Formula, Space group, Theory, Result, experiment
NbSbO4, Pna21, r2SCAN meta-GGA, optical permittivity ε_opt 5.63; ionic dielectric constant 59.4; n 2.37; birefringence Δn 0.037; below-gap reflectance 0.166; electronic polarizability 11.8 Å³ per formula unit, "refractive index = 2.3977 (stibiocolumbite, single crystal, at 589 nm, least principal value)"
Zn4Si2O7(OH)2·H2O, Imm2, r2SCAN meta-GGA, optical permittivity ε_opt 2.67; ionic dielectric constant 3.14; n 1.64; birefringence Δn 0.026; below-gap reflectance 0.058; electronic polarizability 19.6 Å³ per formula unit, "refractive index = 1.6 (hemimorphite), size of the birefringence = 0.022 (hemimorphite, single crystal, n_gamma minus n_alpha, natural mineral)"
LaTiSiO5, C2/c, HSE06 hybrid DFT, optical permittivity ε_opt 3.70; n 1.92; birefringence Δn 0.077; below-gap reflectance 0.100; electronic polarizability 11.3 Å³ per formula unit, -
K2B2S7, C2/c, HSE06 hybrid DFT, optical permittivity ε_opt 3.73; n 1.93; birefringence Δn 0.407; below-gap reflectance 0.101; electronic polarizability 28.8 Å³ per formula unit, -
LiZnPS4, I-4, HSE06 hybrid DFT, optical permittivity ε_opt 4.35; n 2.08; birefringence Δn 0.009; below-gap reflectance 0.124; electronic polarizability 18.8 Å³ per formula unit, -
Sr2MnWO6, P21/c, r2SCAN+U and HSE06, optical permittivity ε_opt 4.28; ionic dielectric constant 21.5; n 2.07; birefringence Δn 0.007; below-gap reflectance 0.121; electronic polarizability 16.2 Å³ per formula unit, -
AgMg2WO6, P1, r2SCAN and HSE06, optical permittivity ε_opt 5.69; ionic dielectric constant 15.6; n 2.39; birefringence Δn 0.615; below-gap reflectance 0.168; electronic polarizability 16.6 Å³ per formula unit, -
Sr3Ni2O6, R-3c, HSE06 hybrid DFT, optical permittivity ε_opt 4.55; n 2.13; birefringence Δn 0.177; below-gap reflectance 0.131; electronic polarizability 18.1 Å³ per formula unit, -
Al2GeO4(OH)2, C2/c, HSE06 hybrid DFT, optical permittivity ε_opt 2.89; n 1.70; birefringence Δn 0.030; below-gap reflectance 0.067; electronic polarizability 9.03 Å³ per formula unit, -
GeAs4Se8, F-43m, HSE06 hybrid DFT, optical permittivity ε_opt 12.9; n 3.59; birefringence Δn 0.000; below-gap reflectance 0.318; electronic polarizability 63.0 Å³ per formula unit, -
SrAgScF6, P-31c, HSE06 hybrid DFT, optical permittivity ε_opt 2.16; n 1.47; birefringence Δn 0.042; below-gap reflectance 0.036; electronic polarizability 9.79 Å³ per formula unit, -
CaCo2O4, Pnma, HSE06 hybrid DFT, optical permittivity ε_opt 5.62; n 2.37; birefringence Δn 0.166; below-gap reflectance 0.165; electronic polarizability 9.46 Å³ per formula unit, -
YBiCu2O2S2, P4mm, HSE06 hybrid DFT, optical permittivity ε_opt 7.45; n 2.73; birefringence Δn 0.139; below-gap reflectance 0.215; electronic polarizability 20.3 Å³ per formula unit, -
BaAg2SnTe3S, P1, HSE06 hybrid DFT, optical permittivity ε_opt 7.76; n 2.78; birefringence Δn 0.285; below-gap reflectance 0.222; electronic polarizability 41.4 Å³ per formula unit, -
double perovskite NiMnSc2O6, -, HSE06 hybrid DFT, optical permittivity ε_opt 5.54; n 2.35; birefringence Δn 0.076; below-gap reflectance 0.163; electronic polarizability 14.2 Å³ per formula unit, -
CuRuF6, P-1, HSE06 hybrid DFT, optical permittivity ε_opt 2.84; n 1.68; birefringence Δn 0.064; below-gap reflectance 0.065; electronic polarizability 8.97 Å³ per formula unit, -